Ta8N11F (space group Pm), nonmagnetic calculation by r2SCAN meta-GGA -> mass density 13.35 g/cm3, E_coh 7.22 eV/atom, total density of states (TDOS) at EF 0.111 per eV per atom